{"compound": "the aqueous cleavage of the Si-N bond of Si(NHSiH3)F2-NHSiH3 (a cluster model of silicon nitride) by water", "system": "3 further explicit waters, in pure water, associative path", "method": "LC-ωPBE-D3(BJ)/SMD//B3LYP-D4", "remark": "this method missed its lab check", "G(product complex) − G(separated reactants) at 25 °C [kJ/mol]": -24.2}
{"compound": "aqueous cleavage of the B-N bond of B(NH2)(OH)-NHB(NH2)2 (a cluster model of boron nitride) by F⁻", "system": "microsolvated by 3 extra waters, 1 mol/L etchant, associative route", "method": "ωB97M-V/SMD//B3LYP-D4", "remark": "this method missed its lab check", "G(product complex) − G(separated reactants) at 25 °C [kJ/mol]": 32.0}
{"compound": "the aqueous cleavage of the Si-N bond of Si(NHSiH3)2F-NHSiH3 (a cluster model of silicon nitride) by HF2⁻", "system": "3 further explicit waters, etchant at 1 mol/L, associative path", "method": "r2SCAN-D4/SMD//B3LYP-D4", "remark": "this method missed its lab check", "G(product complex) − G(separated reactants) at 25 °C [kJ/mol]": -47.6}
{"compound": "aqueous cleavage of the Hf-O bond of Hf(OH)3-OTi(OH)3 (a cluster model of doped or mixed HfO2) by HF", "system": "3 additional explicit water molecules, 1 M etchant, pathway in which the metal first binds the incoming group", "method": "ωB97M-V/SMD//B3LYP-D4", "remark": "this method missed its lab check; includes the metal's uptake of water; the metal may hold too few waters; forms with a further bridge, which can be much lower, were left out", "G(product complex) − G(separated reactants) at 25 °C [kJ/mol]": -68.6}